{"compound": "MgAs2O4", "space_group": "P42/mbc", "method": "DFT (r2SCAN)", "compression modulus [GPa]": 63}
{"compound": "Cs1 La2 O12 Rb1 Th2 Ti2", "space_group": "Pmma", "method": "DFT (r2SCAN)", "compression modulus [GPa]": 76}
{"compound": "calcium aluminum oxide Ca3AlO", "space_group": "Pm-3m", "method": "DFT (r2SCAN)", "compression modulus [GPa]": 55}
{"compound": "C3 Si1 V4", "space_group": "P63/mmc", "method": "DFT (r2SCAN)", "compression modulus [GPa]": 253}
{"compound": "barium thorium ruthenium sulfide BaTh3RuS3", "space_group": "P4/mmm", "method": "r2SCAN+rVV10", "compression modulus [GPa]": 84}
{"compound": "hexagonal close-packed Ir", "method": "DFT (r2SCAN)", "compression modulus [GPa]": 376, "experiment": "Ir (fcc, Fm-3m): bulk modulus 355 GPa (300 K)"}
{"compound": "O7 Pb2 Si2", "space_group": "C2", "method": "DFT (r2SCAN)", "compression modulus [GPa]": 101}
{"compound": "Bi2 Cd1 Ge1 S6", "space_group": "Pmn21", "method": "r2SCAN+rVV10", "compression modulus [GPa]": 32}
{"compound": "Ga4 N13 P3 Si3", "space_group": "P-43n", "method": "DFT (PBEsol)", "compression modulus [GPa]": 177}
{"compound": "strontium scandium oxide Sr2Sc2O5", "space_group": "Ima2", "method": "DFT (r2SCAN)", "compression modulus [GPa]": 115}
{"compound": "CoTe2", "space_group": "P-3m1", "method": "r2SCAN+rVV10", "compression modulus [GPa]": 54}
{"compound": "titanium niobium boride TiNb2B6", "space_group": "R-3m", "method": "DFT (r2SCAN)", "compression modulus [GPa]": 286}